DFT-PBE run on ZrTaSe4, 2D sheet, biaxially strained in plane by +3.2% finished: mean distance to the closest neighbouring atom = 2.652 Å, distance between the outermost atomic planes = 3.184 Å, shortest Ta–neighbor distance in the first coordination shell = 2.632 Å, d_max from Ta to its first coordination shell = 2.650 Å
PBE+D3(BJ) run on In2Ga2AsBi3 (No. 160) finished: volume per atom = 33.1 Å³ per atom
PBE+D3(BJ) run on InVS2Se2 (No. 8) finished: volume per atom = 21.8 Å³ per atom
PBE+D3(BJ) run on MgAl2SiO6 (No. 164), +3% biaxial strain parallel to (0001) finished: hole effective mass m_h* harmonically averaged over directions = 1.306 m0, energy relative to the unstrained structure = 22.62 meV atom⁻¹, mean in-plane stress (negative in compression) = 11.39 GPa
SevenNet-0 (machine-learned potential) run on Si4Ge3C (No. 215), +1% axial strain in the [111] direction finished: energy relative to the unstrained structure = 0.520 meV atom⁻¹, longitudinal stress in uniaxial tension (+) or compression (−) = 0.920 GPa
r²SCAN+D4 run on In3GaSe3S (No. 156), -1.5% biaxial strain parallel to (0001) finished: calculated lowest direct band-gap energy E_dir = 1.205 eV
DFT (LDA) run on Ga4TeSe3 (No. 164) finished: calculated band-gap energy = 0.48 eV
DFT-r2SCAN run on Y4Sc3AlN8 (No. 10) finished: calculated lowest direct band-gap energy E_dir = 0.507 eV